Relaxed structures from a DFT study of P on C's site at the C core of the basal 90° Shockley partial in SiC (P63mc)

They can include metastable forms and reference structures, such as a clean host or a free molecule. Learned potentials proposed many of the starting structures, and made any amorphous part.

The defect in the dipole's cell (C447PSi448, charge +1), relaxed in r2SCAN:
896
Lattice="19.5527 -20.1928 -1.5565 17.7566 20.1928 1.5522 0 0 12.3107" pbc="T T T"
C 8.855 -5.557 -0.066
C 17.58 -17.966 -0.014
Si 19.37 -17.342 -0.01
C 19.456 -15.449 -0.011
Si 15.94 -14.799 -0.011
Si 21.243 -14.823 -0.012
C 15.972 -12.908 -0.011
C 21.285 -12.921 -0.013
Si 14.208 -12.283 -0.011
Si 19.513 -12.289 -0.012
Si 24.852 -12.306 -0.02
C 14.208 -10.408 -0.012
C 19.522 -10.396 -0.011
C 24.866 -10.396 -0.014
Si 12.433 -9.809 -0.014
Si 17.745 -9.768 -0.011
Si 23.084 -9.754 -0.012
Si 28.433 -9.756 -0.016
C 12.415 -7.933 -0.019
C 17.722 -7.874 -0.01
C 23.077 -7.844 -0.009
C 28.442 -7.829 -0.009
Si 8.858 -7.406 -0.036
Si 14.174 -7.29 -0.011
Si 19.493 -7.242 -0.009
Si 24.859 -7.197 -0.008
Si 30.234 -7.203 -0.017
C 14.128 -5.403 -0.007
C 19.438 -5.351 -0.007
C 24.83 -5.285 -0.003
C 30.26 -5.287 -0.021
Si 10.645 -5.171 -0.018
Si 5.399 -4.816 -0.024
Si 15.879 -4.749 -0.005
Si 21.204 -4.706 -0.008
Si 32.08 -4.688 -0.012
Si 26.619 -4.617 0.031
P 10.667 -3.073 0.019
C 5.479 -2.926 -0.023
C 15.776 -2.856 0.002
C 21.088 -2.811 -0.01
C 32.162 -2.783 -0.017
Si 3.776 -2.238 0.008
Si 13.999 -2.246 0.004
Si 19.272 -2.197 -0.004
Si 24.643 -2.116 0.013
Si 30.374 -2.107 -0.029
C 13.781 -0.362 0.029
C 19.056 -0.313 -0.002
C 36.01 -0.304 -0.006
C 26.564 -2.683 0.092
C 4.051 -0.346 0.069
Si 5.922 0.248 0.119
Si 11.998 0.252 0.071
Si 27.17 0.535 0.371
Si 9.403 0.236 1.217
C 8.032 -3.029 1.372
Si 25.079 0.533 1.404
C 8.969 2.109 1.416
C 20.232 -17.98 1.532
Si 22.038 -17.36 1.535
C 22.12 -15.465 1.528
C 16.808 -15.434 1.527
Si 18.585 -14.809 1.527
Si 23.919 -14.848 1.521
C 13.327 -12.887 1.528
C 18.625 -12.913 1.527
C 23.954 -12.937 1.521
Si 16.859 -12.285 1.527
Si 22.179 -12.294 1.525
C 11.551 -10.419 1.529
C 16.862 -10.4 1.527
C 22.192 -10.394 1.527
C 27.54 -10.405 1.523
Si 9.771 -9.826 1.526
Si 15.087 -9.783 1.528
Si 20.41 -9.762 1.528
Si 25.76 -9.751 1.525
C 9.764 -7.959 1.512
C 15.064 -7.896 1.527
C 20.392 -7.862 1.53
C 25.762 -7.83 1.53
Si 11.544 -7.38 1.549
Si 16.828 -7.26 1.529
Si 22.169 -7.225 1.53
Si 27.549 -7.185 1.535
C 6.25 -5.461 1.513
C 16.774 -5.372 1.532
C 22.12 -5.331 1.532
C 27.557 -5.266 1.547
Si 8.017 -4.888 1.456
Si 13.251 -4.799 1.54
Si 18.531 -4.727 1.532
Si 23.894 -4.675 1.534
Si 29.384 -4.655 1.533
C 2.883 -2.872 1.54
C 18.417 -2.833 1.535
C 23.776 -2.781 1.536
C 29.454 -2.758 1.533
Si 6.335 -2.356 1.539
Si 16.62 -2.216 1.543
Si 21.942 -2.175 1.533
Si 33.115 -2.173 1.527
C 1.343 -0.317 1.55
C 21.692 -0.293 1.531
C 33.36 -0.281 1.5
Si 19.895 0.329 1.541
Si 35.16 0.336 1.523
Si 29.926 0.393 1.524
C 3.354 2.195 1.55
C 19.724 2.22 1.542
Si 5.18 2.801 1.544
Si 10.756 2.776 1.519
Si 16.157 2.826 1.547
Si 21.469 2.864 1.54
Si 31.858 2.891 1.544
C 5.249 4.7 1.535
C 10.689 4.671 1.532
C 16.068 4.716 1.543
C 21.395 4.748 1.545
C 31.922 4.777 1.543
Si 7.055 5.315 1.509
Si 12.472 5.327 1.54
Si 17.839 5.357 1.543
Si 28.426 5.452 1.548
C 7.077 7.234 1.527
C 12.444 7.233 1.541
C 17.798 7.252 1.543
C 23.117 7.28 1.547
C 28.426 7.317 1.543
Si 10.655 7.862 1.538
Si 16.014 7.874 1.543
Si 21.34 7.885 1.544
Si 26.649 7.906 1.548
C 10.658 9.777 1.542
C 16.006 9.767 1.543
C 21.327 9.763 1.542
C 26.641 9.768 1.538
Si 14.229 10.406 1.544
Si 19.555 10.395 1.543
Si 24.857 10.364 1.539
C 24.847 12.229 1.534
C 14.25 12.311 1.546
C 19.569 12.286 1.543
Si 16.038 12.931 1.546
Si 21.342 12.895 1.541
C 16.094 14.825 1.548
C 21.384 14.779 1.541
Si 17.888 15.45 1.548
C 11.528 -5.522 1.56
C 13.209 -2.891 1.573
Si 27.661 -2.093 1.608
C 11.171 -0.353 1.623
C 16.392 -0.331 1.56
Si 3.147 0.305 1.567
Si 14.576 0.292 1.586
C 14.381 2.183 1.552
C 30.083 2.287 1.558
C 24.91 2.385 1.552
Si 26.662 2.988 1.602
C 26.664 4.844 1.574
Si 23.146 5.401 1.551
C 18.001 17.346 1.554
Si 16.252 17.995 1.551
Si 11.511 -2.177 1.748
C 28.156 -0.24 1.738
C 6.741 -0.524 1.757
C 8.277 -0.525 2.468
Si 8.799 -2.351 2.906
Si 8.882 -7.347 3.045
C 8.88 -5.477 3.016
Si 24.684 -2.12 3.045
C 24.409 -0.238 3.001
C 30.82 -0.249 3.015
Si 22.555 0.359 3.049
Si 7.938 2.731 2.975
C 7.954 4.649 3.026
C 17.575 -17.965 3.065
Si 19.366 -17.341 3.068
C 19.453 -15.448 3.066
Si 15.951 -14.786 3.067
Si 21.241 -14.821 3.065
C 15.98 -12.901 3.067
C 21.283 -12.92 3.064
Si 14.212 -12.286 3.069
Si 19.512 -12.289 3.066
Si 24.854 -12.308 3.058
C 14.212 -10.413 3.068
C 19.522 -10.396 3.067
C 24.867 -10.397 3.064
Si 12.438 -9.816 3.072
Si 17.744 -9.769 3.067
Si 23.085 -9.755 3.066
Si 28.432 -9.755 3.064
C 12.43 -7.951 3.075
C 17.722 -7.876 3.068
C 23.077 -7.844 3.068
C 28.442 -7.828 3.074
Si 14.181 -7.294 3.069
Si 19.492 -7.243 3.069
Si 24.859 -7.198 3.068
Si 30.234 -7.203 3.075
C 14.139 -5.411 3.071
C 19.437 -5.353 3.071
C 24.832 -5.288 3.069
C 30.262 -5.287 3.084
Si 5.4 -4.822 3.065
Si 10.623 -4.843 3.059
Si 15.884 -4.751 3.076
Si 21.203 -4.708 3.07
Si 32.086 -4.696 3.074
Si 26.622 -4.62 3.076
C 5.478 -2.943 3.08
C 10.573 -2.933 3.107
C 15.795 -2.855 3.089
C 21.083 -2.816 3.071
C 32.182 -2.802 3.078
C 26.572 -2.688 3.079
Si 3.77 -2.247 3.083
Si 14.025 -2.243 3.115
Si 19.27 -2.199 3.075
Si 30.412 -2.111 3.07
C 13.707 -0.36 3.149
C 3.971 -0.349 3.109
C 19.047 -0.315 3.073
C 36 -0.302 3.074
Si 5.761 0.246 3.146
Si 0.501 0.322 3.092
Si 17.251 0.314 3.087
Si 32.563 0.36 3.052
C 6.069 2.134 3.066
C 11.669 2.152 3.099
C 17.07 2.206 3.083
C 22.353 2.246 3.082
C 32.711 2.254 3.076
C 27.526 2.375 3.149
Si 13.462 2.801 3.094
Si 18.827 2.845 3.079
Si 24.07 2.927 3.102
Si 34.485 2.869 3.076
Si 29.277 2.995 3.093
C 13.38 4.693 3.082
C 18.741 4.731 3.081
C 24.029 4.799 3.101
C 29.3 4.848 3.083
Si 9.758 5.29 3.066
Si 15.161 5.344 3.083
Si 20.501 5.373 3.083
Si 25.782 5.44 3.108
Si 31.071 5.431 3.082
C 9.758 7.215 3.075
C 15.123 7.244 3.082
C 20.462 7.262 3.083
C 25.768 7.307 3.091
Si 7.977 7.87 3.069
Si 13.334 7.867 3.082
Si 18.683 7.879 3.082
Si 23.991 7.896 3.087
Si 29.311 7.908 3.083
C 13.332 9.771 3.083
C 18.671 9.766 3.082
C 23.979 9.763 3.082
Si 11.553 10.424 3.081
Si 16.897 10.401 3.082
Si 22.207 10.386 3.081
C 11.568 12.346 3.085
C 16.917 12.298 3.084
C 22.211 12.267 3.08
Si 18.696 12.918 3.083
Si 23.982 12.859 3.074
Si 13.365 12.954 3.084
C 18.75 14.807 3.086
C 13.41 14.853 3.085
Si 20.532 15.426 3.083
Si 15.22 15.468 3.086
C 15.326 17.366 3.088
Si 18.904 17.98 3.093
Si 11.838 0.272 3.221
Si 27.875 0.562 3.443
Si 8.337 0.222 4.295
C 8.051 -3.005 4.491
Si 29.97 0.538 4.473
C 8.797 2.088 4.502
C 20.231 -17.978 4.606
Si 22.035 -17.357 4.609
C 22.119 -15.463 4.603
C 16.806 -15.436 4.606
Si 18.585 -14.811 4.607
Si 23.918 -14.846 4.596
C 13.323 -12.894 4.607
C 18.625 -12.914 4.606
C 23.954 -12.936 4.597
Si 16.859 -12.285 4.607
Si 22.179 -12.294 4.602
C 11.549 -10.42 4.606
C 16.863 -10.4 4.607
C 22.192 -10.394 4.604
C 27.538 -10.405 4.599
Si 9.773 -9.816 4.599
Si 15.089 -9.781 4.606
Si 20.411 -9.762 4.606
Si 25.76 -9.75 4.603
C 9.767 -7.948 4.583
C 15.068 -7.895 4.607
C 20.395 -7.86 4.607
C 25.761 -7.828 4.608
Si 11.532 -7.334 4.594
Si 16.83 -7.26 4.608
Si 22.172 -7.223 4.607
Si 27.544 -7.176 4.613
C 6.256 -5.464 4.595
C 11.513 -5.464 4.585
C 16.777 -5.374 4.612
C 22.127 -5.325 4.609
C 27.534 -5.242 4.626
Si 8.016 -4.869 4.554
Si 13.255 -4.802 4.609
Si 18.533 -4.728 4.612
Si 23.905 -4.668 4.607
Si 29.338 -4.603 4.609
C 2.882 -2.866 4.621
C 13.19 -2.917 4.621
C 18.423 -2.834 4.617
C 23.811 -2.766 4.599
C 29.336 -2.63 4.605
Si 6.367 -2.297 4.608
Si 16.631 -2.215 4.625
Si 21.954 -2.173 4.603
Si 33.125 -2.174 4.608
C 1.358 -0.317 4.64
C 16.411 -0.329 4.627
C 21.694 -0.293 4.58
C 33.36 -0.282 4.606
Si 14.607 0.297 4.648
Si 19.895 0.328 4.602
Si 35.158 0.337 4.616
Si 25.118 0.385 4.6
C 3.368 2.19 4.633
C 14.401 2.187 4.626
C 19.72 2.22 4.617
C 24.957 2.283 4.633
C 30.141 2.389 4.621
Si 10.682 2.706 4.606
Si 5.199 2.787 4.627
Si 16.167 2.831 4.623
Si 21.463 2.864 4.618
Si 31.892 2.934 4.617
C 10.654 4.633 4.613
C 5.256 4.69 4.615
C 16.073 4.718 4.62
C 21.392 4.75 4.621
C 26.662 4.83 4.65
C 31.942 4.806 4.619
Si 7.062 5.302 4.588
Si 12.454 5.307 4.618
Si 17.842 5.359 4.621
Si 23.14 5.413 4.628
Si 28.426 5.441 4.632
C 7.08 7.227 4.604
C 12.436 7.222 4.618
C 17.799 7.253 4.621
C 23.113 7.287 4.625
C 28.425 7.31 4.624
Si 10.652 7.862 4.615
Si 16.015 7.875 4.62
Si 21.338 7.888 4.622
Si 26.65 7.906 4.628
C 10.657 9.778 4.619
C 16.007 9.768 4.621
C 21.325 9.766 4.62
C 26.642 9.768 4.618
Si 14.229 10.408 4.621
Si 19.554 10.396 4.621
Si 24.867 10.378 4.617
C 14.25 12.314 4.623
C 19.568 12.286 4.622
C 24.867 12.253 4.61
Si 16.038 12.932 4.623
Si 21.341 12.895 4.62
C 16.093 14.826 4.625
C 21.383 14.777 4.62
Si 17.887 15.451 4.625
C 18 17.349 4.631
Si 16.249 17.995 4.629
Si 11.425 -2.356 4.661
Si 27.38 -2.065 4.674
C 6.594 -0.401 4.686
Si 3.175 0.3 4.665
Si 26.668 2.969 4.676
C 11.03 -0.524 4.845
C 26.893 -0.233 4.799
C 9.485 -0.549 5.511
Si 8.969 -2.383 5.965
C 17.58 -17.966 6.141
Si 19.37 -17.342 6.146
C 19.456 -15.449 6.145
Si 15.94 -14.798 6.144
Si 21.243 -14.823 6.143
C 15.972 -12.907 6.144
C 21.285 -12.921 6.142
Si 14.207 -12.281 6.144
Si 19.514 -12.289 6.144
Si 24.852 -12.306 6.135
C 14.207 -10.406 6.143
C 19.523 -10.397 6.144
C 24.866 -10.396 6.141
Si 12.431 -9.8 6.142
Si 17.746 -9.769 6.145
Si 23.084 -9.754 6.143
Si 28.432 -9.756 6.14
C 12.416 -7.923 6.137
C 17.725 -7.875 6.146
C 23.077 -7.844 6.146
C 28.442 -7.828 6.147
Si 8.882 -7.358 6.119
Si 14.177 -7.289 6.144
Si 19.494 -7.242 6.147
Si 24.859 -7.197 6.147
Si 30.234 -7.203 6.138
C 8.89 -5.504 6.09
C 14.136 -5.409 6.148
C 19.44 -5.352 6.149
C 30.26 -5.287 6.134
Si 10.645 -4.892 6.137
Si 5.403 -4.814 6.131
Si 21.206 -4.707 6.147
Si 32.08 -4.688 6.143
C 10.648 -3.059 6.149
C 5.484 -2.926 6.132
C 21.092 -2.811 6.145
C 32.162 -2.783 6.138
Si 30.374 -2.108 6.127
C 24.233 -0.262 6.104
C 36.01 -0.303 6.149
C 30.642 -0.217 6.079
Si 22.49 0.35 6.13
Si 32.496 0.37 6.124
C 11.691 2.133 6.144
Si 7.95 2.732 6.089
C 7.957 4.651 6.125
Si 9.757 5.296 6.145
Si 7.977 7.87 6.146
C 24.83 -5.285 6.153
Si 15.882 -4.751 6.15
Si 26.619 -4.617 6.187
C 15.783 -2.857 6.158
C 26.564 -2.683 6.247
Si 3.781 -2.237 6.163
Si 14.004 -2.25 6.162
Si 19.278 -2.197 6.151
Si 24.643 -2.116 6.168
C 13.789 -0.361 6.185
C 4.052 -0.345 6.224
C 19.059 -0.312 6.154
Si 11.998 0.245 6.231
Si 0.496 0.324 6.166
Si 17.249 0.315 6.168
C 6.099 2.143 6.182
C 17.07 2.206 6.164
C 22.345 2.245 6.152
C 32.699 2.255 6.155
C 27.514 2.352 6.227
Si 13.469 2.806 6.155
Si 18.828 2.843 6.16
Si 24.065 2.932 6.155
Si 29.268 2.943 6.176
Si 34.481 2.866 6.158
C 13.383 4.696 6.156
C 18.741 4.73 6.16
C 24.027 4.8 6.159
C 29.294 4.816 6.169
Si 15.163 5.345 6.157
Si 20.501 5.372 6.161
Si 25.782 5.438 6.181
Si 31.064 5.42 6.16
C 9.758 7.219 6.152
C 15.124 7.244 6.158
C 20.462 7.261 6.161
C 25.768 7.306 6.168
Si 13.335 7.866 6.156
Si 18.683 7.879 6.16
Si 23.992 7.899 6.163
Si 29.31 7.91 6.161
C 13.333 9.769 6.158
C 18.671 9.766 6.16
C 23.982 9.768 6.157
Si 11.555 10.419 6.159
Si 16.897 10.401 6.16
Si 22.209 10.387 6.158
C 11.574 12.335 6.163
C 16.916 12.299 6.162
C 22.216 12.268 6.157
Si 18.696 12.918 6.161
Si 23.988 12.862 6.152
Si 13.368 12.951 6.164
C 13.416 14.849 6.167
C 18.75 14.809 6.163
Si 20.533 15.429 6.162
Si 15.222 15.467 6.165
C 15.332 17.365 6.168
Si 18.905 17.981 6.174
Si 5.926 0.248 6.274
Si 27.17 0.535 6.527
Si 9.404 0.218 7.352
C 8.063 -3.026 7.509
Si 8.024 -4.878 7.607
Si 25.079 0.533 7.56
C 8.969 2.105 7.566
C 20.232 -17.98 7.688
Si 22.038 -17.36 7.69
C 22.12 -15.465 7.684
C 16.808 -15.434 7.682
Si 18.585 -14.809 7.682
Si 23.919 -14.848 7.676
C 13.327 -12.887 7.683
C 18.625 -12.913 7.682
C 23.954 -12.937 7.676
Si 16.859 -12.285 7.682
Si 22.179 -12.294 7.681
C 11.548 -10.419 7.679
C 16.863 -10.401 7.682
C 22.192 -10.394 7.682
C 27.54 -10.405 7.678
Si 9.773 -9.815 7.678
Si 15.089 -9.783 7.682
Si 20.41 -9.763 7.684
Si 25.76 -9.751 7.68
C 9.766 -7.946 7.665
C 15.069 -7.898 7.68
C 20.393 -7.862 7.686
C 25.762 -7.83 7.685
Si 11.533 -7.336 7.677
Si 16.83 -7.26 7.684
Si 22.169 -7.225 7.686
Si 27.549 -7.185 7.69
C 6.255 -5.457 7.668
C 11.514 -5.47 7.682
C 16.778 -5.374 7.687
C 22.12 -5.331 7.688
C 27.557 -5.266 7.702
Si 13.248 -4.791 7.683
Si 18.534 -4.727 7.687
Si 23.894 -4.675 7.69
Si 29.384 -4.654 7.688
C 2.878 -2.871 7.69
C 13.174 -2.895 7.694
C 18.423 -2.833 7.688
C 23.777 -2.781 7.692
C 29.454 -2.758 7.688
Si 6.36 -2.356 7.673
Si 11.403 -2.303 7.652
Si 16.629 -2.215 7.693
Si 21.943 -2.175 7.69
Si 33.115 -2.173 7.682
C 11.156 -0.411 7.746
C 1.342 -0.316 7.704
C 16.396 -0.329 7.714
C 21.693 -0.293 7.687
C 33.36 -0.281 7.656
Si 3.147 0.305 7.72
Si 14.579 0.294 7.737
Si 19.897 0.329 7.697
Si 35.16 0.336 7.679
Si 29.926 0.393 7.68
C 3.353 2.196 7.705
C 14.385 2.184 7.706
C 19.725 2.221 7.698
C 30.083 2.286 7.714
C 24.91 2.384 7.707
Si 5.179 2.801 7.697
Si 10.751 2.775 7.667
Si 16.158 2.827 7.702
Si 21.47 2.865 7.696
Si 31.858 2.891 7.699
C 5.248 4.7 7.69
C 10.687 4.671 7.685
C 16.068 4.716 7.698
C 21.395 4.749 7.701
C 26.664 4.843 7.729
C 31.922 4.777 7.698
Si 7.054 5.317 7.662
Si 12.47 5.326 7.695
Si 17.84 5.358 7.698
Si 23.146 5.402 7.706
Si 28.425 5.452 7.703
C 7.077 7.235 7.681
C 12.444 7.233 7.696
C 17.798 7.252 7.698
C 23.117 7.281 7.702
C 28.424 7.316 7.698
Si 10.654 7.862 7.693
Si 16.013 7.874 7.698
Si 21.34 7.886 7.699
Si 26.65 7.91 7.703
C 10.658 9.777 7.697
C 16.006 9.767 7.699
C 21.327 9.764 7.697
C 26.643 9.773 7.693
Si 14.229 10.406 7.699
Si 19.556 10.396 7.698
Si 24.866 10.379 7.695
C 24.866 12.249 7.689
C 14.25 12.311 7.702
C 19.57 12.287 7.699
Si 16.038 12.931 7.701
Si 21.344 12.897 7.696
C 16.093 14.825 7.703
C 21.386 14.78 7.696
Si 17.887 15.45 7.703
C 17.998 17.346 7.708
Si 16.251 17.995 7.706
Si 27.661 -2.093 7.763
Si 26.662 2.987 7.758
C 6.741 -0.521 7.912
C 28.156 -0.24 7.893
C 8.274 -0.518 8.621
Si 8.796 -2.346 9.042
Si 7.938 2.736 9.122
C 17.575 -17.965 9.22
Si 19.366 -17.341 9.224
C 19.453 -15.448 9.222
Si 15.951 -14.785 9.222
Si 21.241 -14.822 9.221
C 15.98 -12.901 9.222
C 21.283 -12.92 9.22
Si 14.212 -12.285 9.223
Si 19.512 -12.289 9.221
Si 24.854 -12.308 9.213
C 14.212 -10.412 9.222
C 19.522 -10.396 9.223
C 24.867 -10.397 9.219
Si 12.438 -9.815 9.213
Si 17.744 -9.769 9.223
Si 23.085 -9.755 9.221
Si 28.432 -9.756 9.22
C 12.429 -7.949 9.201
C 17.722 -7.876 9.224
C 23.077 -7.845 9.224
C 28.442 -7.828 9.229
Si 8.881 -7.349 9.198
Si 14.18 -7.293 9.215
Si 19.492 -7.243 9.225
Si 24.859 -7.198 9.224
Si 30.234 -7.203 9.231
C 8.878 -5.48 9.173
C 14.138 -5.411 9.217
C 19.437 -5.353 9.227
C 24.832 -5.288 9.225
C 30.262 -5.287 9.239
Si 5.398 -4.823 9.214
Si 10.619 -4.845 9.196
Si 15.883 -4.75 9.224
Si 21.203 -4.708 9.226
Si 32.086 -4.696 9.229
Si 26.622 -4.62 9.231
C 5.471 -2.943 9.21
C 10.568 -2.938 9.162
C 15.792 -2.854 9.226
C 21.083 -2.816 9.227
C 32.182 -2.801 9.234
C 26.572 -2.688 9.234
Si 3.764 -2.247 9.227
Si 14.02 -2.243 9.219
Si 19.27 -2.199 9.231
Si 24.684 -2.12 9.201
Si 30.412 -2.111 9.225
C 19.047 -0.315 9.229
C 36 -0.302 9.23
C 24.41 -0.238 9.157
C 30.82 -0.25 9.17
Si 0.501 0.322 9.247
Si 17.251 0.314 9.242
Si 22.555 0.359 9.205
Si 32.563 0.36 9.207
C 6.068 2.135 9.22
C 11.665 2.144 9.236
C 17.07 2.206 9.239
C 22.354 2.246 9.237
C 32.711 2.254 9.232
Si 13.46 2.798 9.244
Si 18.827 2.845 9.235
Si 34.486 2.869 9.231
Si 29.277 2.995 9.248
C 7.953 4.652 9.179
C 13.379 4.69 9.236
C 18.74 4.731 9.236
C 29.3 4.848 9.238
Si 9.758 5.291 9.219
Si 15.16 5.342 9.238
Si 20.501 5.373 9.238
Si 31.071 5.431 9.237
C 9.758 7.215 9.23
C 15.122 7.243 9.237
C 20.462 7.262 9.237
C 25.768 7.307 9.245
Si 7.977 7.869 9.224
Si 13.334 7.867 9.237
Si 18.682 7.879 9.237
Si 23.992 7.9 9.24
Si 29.31 7.909 9.236
C 13.332 9.771 9.238
C 18.671 9.766 9.237
C 23.982 9.768 9.234
Si 11.553 10.424 9.237
Si 16.897 10.401 9.237
Si 22.209 10.388 9.235
C 11.568 12.346 9.24
C 16.917 12.298 9.239
C 22.215 12.269 9.234
Si 18.696 12.918 9.238
Si 23.987 12.864 9.227
Si 13.365 12.954 9.239
C 18.75 14.807 9.24
C 13.41 14.853 9.24
Si 20.532 15.426 9.237
Si 15.219 15.468 9.242
C 15.326 17.366 9.243
Si 18.902 17.98 9.246
C 13.701 -0.361 9.294
C 3.967 -0.349 9.262
Si 5.756 0.246 9.295
Si 11.827 0.263 9.322
C 27.526 2.375 9.304
Si 24.071 2.927 9.257
C 24.029 4.799 9.256
Si 25.782 5.44 9.262
Si 27.875 0.562 9.599
Si 8.324 0.246 10.433
C 8.011 -3.007 10.614
Si 11.506 -2.26 10.583
Si 29.97 0.538 10.628
C 9.765 -7.961 10.736
Si 11.541 -7.376 10.724
C 6.251 -5.466 10.75
C 11.523 -5.511 10.71
Si 8.01 -4.878 10.704
C 13.219 -2.914 10.743
Si 6.328 -2.298 10.737
C 21.693 -0.293 10.736
C 8.792 2.1 10.652
Si 7.062 5.302 10.743
C 20.231 -17.978 10.762
Si 22.036 -17.357 10.765
C 22.12 -15.463 10.758
C 16.806 -15.436 10.761
Si 18.584 -14.811 10.762
Si 23.918 -14.846 10.752
C 13.324 -12.894 10.762
C 18.624 -12.914 10.761
C 23.954 -12.936 10.752
Si 16.859 -12.284 10.762
Si 22.179 -12.294 10.757
C 11.551 -10.419 10.756
C 16.862 -10.399 10.762
C 22.192 -10.394 10.76
C 27.539 -10.406 10.755
Si 9.772 -9.827 10.751
Si 15.087 -9.781 10.76
Si 20.411 -9.761 10.761
Si 25.76 -9.751 10.758
C 15.063 -7.893 10.76
C 20.394 -7.86 10.763
C 25.761 -7.828 10.763
Si 16.827 -7.259 10.763
Si 22.172 -7.223 10.763
Si 27.544 -7.176 10.769
C 16.773 -5.372 10.766
C 22.126 -5.325 10.764
C 27.534 -5.242 10.781
Si 13.256 -4.808 10.753
Si 18.53 -4.727 10.766
Si 23.905 -4.668 10.763
Si 29.338 -4.603 10.765
C 2.884 -2.866 10.773
C 18.415 -2.834 10.77
C 23.81 -2.766 10.755
C 29.336 -2.63 10.761
Si 16.621 -2.216 10.773
Si 21.953 -2.173 10.759
Si 33.126 -2.174 10.764
Si 27.38 -2.065 10.829
C 6.588 -0.402 10.839
C 1.357 -0.317 10.795
C 16.405 -0.331 10.78
C 33.361 -0.282 10.762
Si 3.174 0.3 10.82
Si 14.6 0.294 10.796
Si 19.894 0.328 10.758
Si 35.158 0.337 10.772
Si 25.119 0.385 10.756
C 3.368 2.189 10.789
C 14.397 2.185 10.779
C 19.719 2.22 10.773
C 24.957 2.283 10.788
C 30.141 2.389 10.777
Si 10.682 2.702 10.752
Si 5.199 2.787 10.782
Si 16.164 2.829 10.777
Si 21.463 2.864 10.773
Si 31.892 2.934 10.773
Si 26.668 2.969 10.831
C 10.655 4.629 10.765
C 5.256 4.69 10.77
C 16.072 4.717 10.775
C 21.392 4.75 10.776
C 26.662 4.83 10.804
C 31.942 4.806 10.774
Si 12.454 5.306 10.772
Si 17.842 5.359 10.776
Si 23.14 5.413 10.782
Si 28.426 5.441 10.786
C 7.08 7.226 10.759
C 12.436 7.222 10.773
C 17.799 7.253 10.776
C 23.113 7.287 10.778
C 28.425 7.31 10.778
Si 10.652 7.862 10.77
Si 16.014 7.874 10.775
Si 21.338 7.888 10.776
Si 26.65 7.906 10.78
C 10.657 9.777 10.774
C 16.006 9.768 10.776
C 21.325 9.766 10.774
C 26.642 9.767 10.769
Si 14.229 10.408 10.776
Si 19.554 10.396 10.775
Si 24.866 10.378 10.771
C 14.25 12.314 10.778
C 19.568 12.286 10.776
C 24.866 12.252 10.766
Si 16.038 12.932 10.778
Si 21.34 12.895 10.773
C 16.093 14.826 10.78
C 21.382 14.776 10.774
Si 17.887 15.451 10.78
C 18 17.35 10.786
Si 16.249 17.995 10.784
C 11.018 -0.493 10.978
C 26.893 -0.233 10.955
C 9.467 -0.51 11.666
Si 8.752 -2.27 12.1
C 30.642 -0.217 12.235
Si 7.949 2.736 12.245
C 24.233 -0.262 12.26
Si 0.497 0.323 12.322
Si 17.244 0.313 12.322
Si 22.49 0.35 12.285
Si 32.496 0.37 12.28
C 6.099 2.142 12.338
C 11.688 2.134 12.298
C 17.067 2.205 12.319
C 22.345 2.245 12.308
C 32.699 2.255 12.31
Si 13.469 2.806 12.31
Si 18.826 2.842 12.315
Si 24.065 2.932 12.31
Si 29.268 2.943 12.331
Si 34.481 2.866 12.313
C 7.958 4.652 12.281
C 13.383 4.695 12.312
C 18.74 4.729 12.315
C 24.027 4.801 12.314
C 29.294 4.817 12.324
Si 9.759 5.293 12.3
Si 15.162 5.344 12.312
Si 20.501 5.372 12.316
Si 25.782 5.437 12.336
Si 31.064 5.419 12.315
C 9.759 7.217 12.307
C 15.124 7.244 12.314
C 20.462 7.261 12.316
C 25.768 7.305 12.322
Si 7.977 7.869 12.302
Si 13.335 7.866 12.311
Si 18.683 7.879 12.315
Si 23.991 7.896 12.316
Si 29.311 7.909 12.314
C 13.333 9.769 12.313
C 18.671 9.765 12.315
C 23.98 9.763 12.309
Si 11.555 10.419 12.314
Si 16.897 10.401 12.315
Si 22.207 10.385 12.312
C 11.574 12.335 12.318
C 16.916 12.299 12.317
C 22.212 12.267 12.311
Si 18.696 12.918 12.316
Si 23.982 12.857 12.305
Si 13.368 12.951 12.319
C 13.416 14.849 12.322
C 18.75 14.809 12.318
Si 20.532 15.428 12.316
Si 15.222 15.467 12.32
C 15.333 17.365 12.324
Si 18.905 17.98 12.328
C 27.514 2.352 12.383
